First-principles data

theta-Al2O3 [#12], complex of F replacing O and Mg replacing Al (F(O)–Mg(Al)), lowest-energy configuration for each charge state | HSEsol (remark: its two charges lie on unlike sites or axes; not checked against measurements) | transition level above valence band (0/-2): 6.41 eV | pressure coefficient of the transition level's height above the valence band (0/-2): 13 meV/GPa | pressure coefficient of the transition level's depth below the conduction band (0/-2): 31 meV/GPa
galena (PbS), F replacing S (F(S)) | r2SCAN+rVV10 with HSE06 band edges + a hydrogenic model with r2SCAN's band mass (remark: spin-orbit coupling matters here, and is left out; this method missed its lab check) | transition level above valence band (+1/0): 0.80 eV | transition level below conduction band (+1/0): 0.00 eV
4H-SiC [#186], complex of vanadium replacing Si and a C vacancy, lowest-energy configuration for each charge state | r2SCAN (remark: the spin is unsure; not checked against measurements) | transition level above valence band (0/-1): 1.34 eV | pressure coefficient of the transition level's height above the valence band (0/-1): -1 meV/GPa | pressure coefficient of the transition level's depth below the conduction band (0/-1): 3 meV/GPa
quartz (SiO2) [#154], complex of C replacing O and Li in an interstitial position (C(O)–Li(i)), overall spin moment 2 μB when the defect charge is +1, 1 μB when it is 0, metastable arrangement when it is 0 | r2SCAN (remark: the pair isn't bound at some charges; this method missed its lab check) | transition level above valence band (+1/0): 2.58 eV | transition level below conduction band (+1/0): 4.03 eV